{"formula": "BiCa4Te2Br", "sg": "Cccm", "xc": "PET-MAD-S 1.6+D3(BJ) (machine-learned potential)", "E_f [eV/atom]": -1.77}
{"formula": "BaB6", "sg": "Pm-3m", "case": "(311) surface, 6.4 Å film", "xc": "HSE12s", "WF [eV]": 3.40, "measured": "BaB6 (Pm-3m): work function 3.5 eV (effective Richardson value, thermionic emission)"}
{"formula": "Ca6Sb5P", "sg": "P31m", "xc": "PET-OMat-S (machine-learned potential)", "E_f [eV/atom]": -0.89}
{"formula": "MgCu2SiS4", "sg": "Pmn21", "case": "As substituting for Si, 1 in 4", "xc": "PBEsol", "remark": "doubtful: the moment doesn't fit the electron count, so bands are partly filled on this k-mesh", "M_tot per cell [Bohr magnetons]": 0.665, "largest single-site spin moment (m_max) [Bohr magnetons]": 0.073}
{"formula": "Rb2PdI6", "sg": "I4/m", "xc": "r²SCAN", "E_f [eV/atom]": -1.05}
{"formula": "Al5Fe6Mn", "case": "(010) slab, film thickness ~12 Å, {110}-oriented with respect to the parent cubic axes", "xc": "LDA", "electronic density of states near the Fermi level (within about 0.2 eV) [states/eV per atom]": 1.256, "spin polarisation near the Fermi level [%]": -9.78, "largest single-site spin moment (m_max) [Bohr magnetons]": 1.763}
{"formula": "GaHfSc2", "case": "(110) slab, ~9 Å thick, indexed on the ordered crystal's axes, outermost Ga replaced by In", "xc": "PBEsol", "WF [eV]": 3.92}
{"formula": "LaSbO4", "sg": "C2/c", "xc": "optB88-vdW", "remark": "doubtful", "hole effective mass (harmonic mean over directions) [m_e]": 2.393}
{"formula": "Ni2PtCo2", "sg": "R-3m", "case": "(10-11) facet, film 8.9 angstroms in thickness", "xc": "PET-OMat-S (machine-learned potential)", "γ_surf [J m⁻²]": 2.11}
{"formula": "Bi2PoSe2", "sg": "R3m", "xc": "rVV10", "K0 [GPa]": 40}
{"formula": "Ta4Sr3Ba2O15", "sg": "P3m1", "xc": "HSE06", "volume per atom [Å³ per atom]": 13.8}
{"formula": "ordered Rb0.5Li0.5AgBr2", "sg": "I222", "case": "Au on the Ag site, site fraction 1/8", "xc": "DD-RSH-CAM", "computed largest energy gap near the Fermi level [eV]": 4.204, "computed occupied-unoccupied gap [eV]": 4.204}
{"formula": "Ni3Ta", "sg": "R-3m", "case": "(0001) facet, film 6.4 angstroms in thickness", "xc": "r2SCAN+rVV10", "γ_surf [J m⁻²]": 2.76}
{"formula": "RhCa2", "sg": "I4/mcm", "xc": "PET-MAD-S 1.6 (machine-learned potential)", "E_f [eV/atom]": -0.34}
{"formula": "ordered WVS2.5Se1.5", "sg": "P3m1", "case": "P on the S site (site 1 of 5), x_P = 20%", "xc": "PBEsol+DMFT", "maximum dynamically screened moment of a d shell in the paramagnetic state [Bohr magnetons]": 0.536, "largest equal-time local magnetic moment of any d shell [Bohr magnetons]": 1.849}
{"formula": "CrTa2S5Se", "sg": "Cm", "xc": "r²SCAN", "net spin moment [μ_B/atom]": 0.22}